Calculated properties

| compound | system | method | remark | result |
|---|---|---|---|---|
| layered hexagonal (held flat) AlN with Mg on 12.5% of the cation sites and Si on 12.5% of the cation sites | stress-free, one quasi-random Al36Mg6Si6N48 cell | r2SCAN+rVV10 | the same calculation in HSE06 missed its lab check | calculated electronic band gap (counting any defect levels) 3.62 eV |
| perovskite-type SrTiO3 | (111)-oriented film under 0% biaxial strain, space group P-1 | DFT (LDA) | not checked against measurements | calculated electronic band gap 1.97 eV |
| ZrO2 in the tetragonal P42/nmc phase with 12.5% silicon substitution on the cation sublattice | 0 GPa, Zr28Si4O64 quasirandom supercell, single configuration | HSE06 on r2SCAN+rVV10 geometries | not checked against measurements; the tetragonal cell is distorted, and is tetragonal only on average | calculated electronic band gap (counting any defect levels) 5.59 eV |
| tetragonal (P42/nmc) ZrO2 with In on 12.5% of the cation sites and Nb on 12.5% of the cation sites | stress-free, one quasi-random Zr24In4Nb4O64 cell | r2SCAN+rVV10 | not checked against measurements | calculated electronic band gap (counting any defect levels) 3.74 eV |
| perovskite SrTiO3 with 1 substitutional Zn_Ti and 1 V_O in 8 formula units | stress-free P1 structure, lowest-energy arrangement identified | DD-PBE0 on r2SCAN+rVV10 geometries | not checked against measurements; its symmetry isn't settled | calculated electronic band gap 2.96 eV |
| rutile TiO2 with 3 Sc for Ti and 1 interstitial Sc in 16 formula units | lowest arrangement found, stress-free, space group P1 | DFT (PBEsol) | not checked against measurements; the rutile cell can't hold a distortion that may lower it | calculated electronic band gap 2.43 eV |
| wurtzite Al0.67Sc0.33N with Zn on 12.5% of the cation sites and compensating vacancies on 4.17% of the N sites | stress-free, one quasi-random Al26Sc16Zn6N46 cell, lowest unconstrained path found for polarization reversal in 48 formula units | HSE06 on r2SCAN+rVV10 geometries | - | calculated electronic band gap (at the transition state) 1.59 eV |
| SrO/BaO superlattice (rock salt, (110) orientation) | P4mm symmetry, alternating blocks of 1 and 1 cation planes, mechanically free | DD-PBE0 on r2SCAN+rVV10 geometries | not checked against measurements | calculated electronic band gap 4.27 eV |
| wurtzite GaN alloyed with Y at 8.33% of the cation sites | (0001) epitaxial film, biaxial strain of +2%, alloy modelled by one Ga44Y4N48 SQS, spatially uniform P reversal passing through hexagonal BN-like layers | HSE06 on r2SCAN+rVV10 geometries | - | calculated electronic band gap (at the transition state) 2.76 eV |
| polar orthorhombic (Pca21) ZrO2 with Ti on 6.25% of the cation sites | (001) film with εxx = εyy = +1% in the film plane, one Zr30Ti2O64 SQS supercell, homogeneous reversal via space group Pbcm, O atoms traversing the cation planes | HSE06 on r2SCAN+rVV10 geometries | - | calculated electronic band gap (at the transition state) 4.66 eV |
| monoclinic (P21/c) HfO2 with Gd on 12.5% of the cation sites and compensating vacancies on 3.12% of the O sites | clamped to the polar phase's (001) plane at +2% biaxial strain, in its own lowest orientation, one quasi-random Hf28Gd4O62 cell | HSE06 on r2SCAN+rVV10 geometries | not checked against measurements; 4f levels left out | calculated electronic band gap (counting any defect levels) 5.31 eV |
| Y/Ti co-doped o-HfO2 (nonpolar Pbcn, 6.25 cation% Y, 3.12 cation% Ti, 1.56% of O sites vacant for charge compensation) | 0 GPa, Hf29Y2TiO63 quasirandom supercell, single configuration | HSE06 on r2SCAN+rVV10 geometries | not checked against measurements | calculated electronic band gap (counting any defect levels) 5.03 eV |
| (Mg, Hf)-codoped w-GaN with Mg on 16.7% and Hf on 16.7% of cation sites | (0001) film, -2% epitaxial strain, one Ga32Mg8Hf8N48 SQS supercell | DFT (r2SCAN) | the same calculation in HSE06 missed its lab check | calculated electronic band gap (counting any defect levels) 2.12 eV |
| tetragonal (P42/nmc) HfO2 with Nd on 6.25% of the cation sites and compensating vacancies on 1.56% of the O sites | clamped to the polar phase's (111) plane at 0% biaxial strain, in its own lowest orientation, one quasi-random Hf30Nd2O63 cell | DFT (PBEsol) | not checked against measurements; the tetragonal cell is distorted, and is tetragonal only on average; 4f levels left out | calculated electronic band gap (counting any defect levels) 4.25 eV |
| La-doped monoclinic Hf0.5Zr0.5O2 (P21/c) with La on 6.25% of cation sites and charge-compensating vacancies on 1.56% of O sites | polar-phase (111) in-plane lattice, ε∥ = +2%, this phase in its lowest-energy epitaxial orientation, single quasirandom Hf15Zr15La2O63 supercell | DFT (r2SCAN) | not checked against measurements | calculated electronic band gap (counting any defect levels) 4.06 eV |
| Cr-doped antipolar orthorhombic Pbca ZrO2 with 12.5% Cr on the cation sites and 3.12% charge-compensating O vacancies on the O sites | 0 GPa, Zr28Cr4O62 quasirandom supercell, single configuration | r2SCAN+rVV10 | not checked against measurements | calculated electronic band gap (counting any defect levels) 2.39 eV |
| vacancy-compensated Ba-doped Pca2₁ HfO2, Ba on 3.12% of cation sites and vacancies on 1.56% of O sites | (001) film, 0% epitaxial strain, one Hf31BaO63 SQS supercell | DFT (r2SCAN) | not checked against measurements | calculated electronic band gap (counting any defect levels) 4.52 eV |
| an antiparallel bilayer of Bi2Se3 on InSe in AbbA CbAcB stacking | sites lettered from the bottom, anions in capitals, strained to a common lattice | optB86b-vdW | not checked against measurements | calculated electronic band gap 0.69 eV |
| RP-phase Sr5Ti4O13 | (001) film clamped to the lattice of SrRuO3, space group Ccc2 | HSE06 on r2SCAN+rVV10 geometries | not checked against measurements; its symmetry isn't settled | calculated electronic band gap 3.35 eV |
| polar o-phase of HfO2 (Pca2₁) | (001) film, biaxial strain ε = +3%, uniform switching, spacer layer becoming polar and polar layer becoming spacer | HSE06 on r2SCAN+rVV10 geometries | - | calculated electronic band gap (at the transition state) 6.80 eV |
| wurtzite-structure AlN with 6.25% anion-site occupancy by oxygen and 2.08% charge-compensating metal-site vacancies | 0% biaxially strained (0001) film, modeled with a cell of Al47N45O3 | DFT (PBEsol) | the same calculation in HSE06 missed its lab check | calculated electronic band gap (counting any defect levels) 3.19 eV |
| vacancy-compensated Y-doped Pca2₁ Hf0.5Zr0.5O2, Y on 6.25% of cation sites and vacancies on 1.56% of O sites | (001) film with εxx = εyy = -3% in the film plane, one Hf15Zr15Y2O63 SQS supercell, homogeneous reversal via space group Pbcm, O atoms traversing the cation planes | HSE06 on r2SCAN+rVV10 geometries | - | calculated electronic band gap (at the transition state) 4.75 eV |
| Al0.75Sc0.25N, layered hexagonal, buckling suppressed by constraint, Y dopant on 16.7% of cation sites | on a wurtzite-phase (0001) template at -3% epitaxial strain, single quasirandom Al28Sc12Y8N48 supercell | HSE06 on r2SCAN+rVV10 geometries | this method missed its lab check | calculated electronic band gap (counting any defect levels) 2.44 eV |
| wurtzite AlN alloyed with La at 8.33% of the cation sites | (0001) film, +3% epitaxial strain, one Al44La4N48 SQS supercell | DFT (r2SCAN) | the same calculation in HSE06 missed its lab check | calculated electronic band gap (counting any defect levels) 3.32 eV |